monoclinic In2AuAg3Ba3 (Cm, No. 8), -0.5% (100) biaxial strain by PET-OMat-S (machine-learned potential) -> strain energy per atom 0.286 meV/atom, average in-plane stress (σxx + σyy)/2 (tensile > 0) -0.283 GPa
orthorhombic CuInTe2 (copper indium telluride) (Pmn21, No. 31), +1.5% (001) biaxial strain by PBEsol -> strain energy per atom 2.194 meV/atom, average in-plane stress (σxx + σyy)/2 (tensile > 0) 0.765 GPa
orthorhombic Ni6PdFe5 (Cmmm, No. 65), ε_[100] = -3%, uniaxial by EAM (force field) -> strain energy per atom 1.590 meV/atom, stress along the uniaxial loading direction (positive for tension) -1.187 GPa
monoclinic C14H4S12 (P21, No. 4), ε_[100] = -1.6%, uniaxial by r²SCAN+D3(BJ) (remark: doubtful: the cell isn't fully relaxed) -> strain energy per atom 0.324 meV/atom, stress along the uniaxial loading direction (positive for tension) -0.489 GPa
hcp aluminum, [0001] axis strained by +1.6%, remaining dimensions unchanged by LDA (remark: doubtful: the k-mesh, or the interpolation on it, may be too coarse) -> strain energy per atom 2.497 meV/atom, stress along the uniaxial loading direction (positive for tension) 2.678 GPa
rhombohedral GeSb2Te4 (GST124) (R3m, No. 160), ε_[11-20] = +2.4%, uniaxial by r²SCAN+rVV10 -> strain energy per atom 3.228 meV/atom, stress along the uniaxial loading direction (positive for tension) 1.364 GPa
trigonal Mo2S2SeTe (P3m1, No. 156), -3% (0001) biaxial strain by MACE-MPA-0+D3(BJ) (machine-learned potential) -> strain energy per atom 28.16 meV/atom, average in-plane stress (σxx + σyy)/2 (tensile > 0) -8.040 GPa
Co2Pt2PdNi (P4mm), -0.75% biaxial strain in the (001) plane by MACE-MPA-0 (machine-learned potential) -> strain energy per atom 1.088 meV/atom, average in-plane stress (σxx + σyy)/2 (tensile > 0) -1.758 GPa
rhombohedral ordered In0.75Ga0.25Se (R3m, No. 160), +1% (0001) biaxial strain by PET-MAD-S 1.6+D3(BJ) (machine-learned potential) -> strain energy per atom 1.448 meV/atom, average in-plane stress (σxx + σyy)/2 (tensile > 0) 0.844 GPa
rhombohedral ZnLaGeI (R-3m, No. 166), +3.6% (0001) biaxial strain by r²SCAN+D3(BJ) -> strain energy per atom 21.76 meV/atom, average in-plane stress (σxx + σyy)/2 (tensile > 0) 3.193 GPa
PdCu8 (I4/mmm), -1.2% uniaxial strain along [001] by PET-OMAD-S (machine-learned potential) -> strain energy per atom 0.395 meV/atom, stress along the uniaxial loading direction (positive for tension) -0.874 GPa
orthorhombic AuZnRbTe2 (Cmme, No. 67), (010) biaxial strain, ε∥ = +2.4%, ε⊥ = 0 by CHGNet 0.3.0 (machine-learned potential) -> strain energy per atom 3.358 meV/atom, average in-plane stress (σxx + σyy)/2 (tensile > 0) 0.586 GPa
Sn4CGe3 (P3m1), +1.8% shear strain between [0001] and [1-100] by r²SCAN -> strain energy per atom 0.682 meV/atom, shear stress 0.511 GPa
orthorhombic Hg4CdSe3STe (C2221, No. 20), -2% (010) biaxial strain by Stillinger-Weber (force field) -> strain energy per atom 4.451 meV/atom, average in-plane stress (σxx + σyy)/2 (tensile > 0) -1.264 GPa
hexagonal AlTi4N3 (P63/mmc, No. 194), +2.4% (0001) biaxial strain by PBEsol -> strain energy per atom 17.61 meV/atom, average in-plane stress (σxx + σyy)/2 (tensile > 0) 10.25 GPa
cubic Sn2Ir (Fm-3m, No. 225), (110) biaxial strain, ε∥ = +1.5%, ε⊥ = 0 by PET-MAD-S 1.6 (machine-learned potential) -> strain energy per atom 6.880 meV/atom, average in-plane stress (σxx + σyy)/2 (tensile > 0) 3.276 GPa